DFT results

- InGaSeTe (P6<sub>3</sub>mc): MS1 electron effective mass m* 0.12 m0
- MgIn<sub>2</sub>SiO<sub>6</sub> (I4/m): PBEsol electron effective mass m* 0.22 m0
- PbCdBr<sub>2</sub>I<sub>2</sub> (C2/m): PBEsol+D3(BJ) electron effective mass m* 0.39 m0
- PoGa<sub>2</sub>Se<sub>4</sub> (I4/m): LDA electron effective mass m* 0.23 m0
- CuAgHPS4 (P1): PBEsol (remark: doubtful: two programs disagree under PBEsol) electron effective mass m* 0.34 m0
- HgS (Pnma): HSE06+D3(BJ) (remark: doubtful) electron effective mass m* 0.34 m0 [experiment: HgS (sphalerite, F-43m): electron mass 0.045 m_e]
- Bi2Sb6Te9S3 (Pm): r²SCAN electron effective mass m* 0.22 m0
- ordered GeS<sub>0.5</sub>Te<sub>0.5</sub> (Pmc2<sub>1</sub>), two-dimensional crystal, 1 layer: optB88-vdW (remark: doubtful) electron effective mass m* 0.19 m0
- Rb<sub>2</sub>NaIrBr<sub>6</sub> (P-3m1): HLE17 (remark: doubtful) electron effective mass m* 1.54 m0
- CaSb<sub>2</sub>O<sub>4</sub> (C2/m): HSE06+D3(BJ) electron effective mass m* 0.88 m0
- NbS2H (R3m): rev-vdW-DF2 electron effective mass m* 0.70 m0
- HfTiSnS6 (P1): r2SCAN+D3(BJ) electron effective mass m* 0.70 m0
- Al<sub>3</sub>GaGe<sub>2</sub>O<sub>10</sub> (Pnn2): r²SCAN electron effective mass m* 0.39 m0
- Rb<sub>2</sub>In<sub>2</sub>SeS<sub>3</sub> (Pm): AK13 (remark: doubtful) electron effective mass m* 0.61 m0
- CaPb<sub>2</sub>Te<sub>3</sub> (P-3m1): PBEsol electron effective mass m* 0.16 m0
- Mg<sub>3</sub>SnSe<sub>4</sub> (I-42m): r²SCAN (remark: doubtful) electron effective mass m* 0.58 m0
- SiSbSe3 (R-3): HSE06+D3(BJ) electron effective mass m* 0.16 m0
- CsRbOsO<sub>4</sub> (I-4): LDA electron effective mass m* 2.72 m0
- Al<sub>3</sub>GaN<sub>3</sub>P (Pm): r²SCAN electron effective mass m* 0.24 m0
- RhNbO<sub>4</sub> (P2/c): r2SCAN+D3(BJ) electron effective mass m* 0.76 m0
- Mn<sub>3</sub>BeSe<sub>4</sub> (P-43m): HSE06 (remark: not the ground state) electron effective mass m* 1.68 m0
- BiSbTe<sub>3</sub> (Pmn2<sub>1</sub>), two-dimensional crystal, 1 layer: r2SCAN+D3(BJ) electron effective mass m* 0.13 m0
- Sb<sub>4</sub>ScBi<sub>3</sub>Se<sub>6</sub>Te<sub>6</sub> (Pm): r2SCAN+D3(BJ) electron effective mass m* 0.23 m0
- Mg2HgZn2Se5 (I-4m2): PBEsol+D3 electron effective mass m* 0.11 m0
- ZrMoO<sub>4</sub> (I4<sub>1</sub>/amd): TM electron effective mass m* 0.87 m0
- CdMgZn<sub>3</sub>O<sub>5</sub> (P1): PBEsol electron effective mass m* 0.15 m0
- Cd<sub>4</sub>Zn<sub>2</sub>Se<sub>3</sub>STe<sub>2</sub> (Cm): r²SCAN electron effective mass m* 0.09 m0
- In<sub>6</sub>TeS<sub>2</sub>Se<sub>3</sub> (Cm), two-dimensional crystal, 1 layer: HSE06+D3(BJ) electron effective mass m* 0.21 m0
- Sr2ZnPAs (P21/m): PBEsol (remark: doubtful) electron effective mass m* 0.51 m0
- Ba<sub>2</sub>SrS<sub>3</sub> (Immm): HSEsol+SOC (remark: doubtful) electron effective mass m* 0.42 m0
- BaScAgS<sub>2</sub>Se (Cmcm): PBEsol electron effective mass m* 0.91 m0
- ZrBrCl (R3m), two-dimensional crystal, 1 layer: BEEF-vdW electron effective mass m* 0.94 m0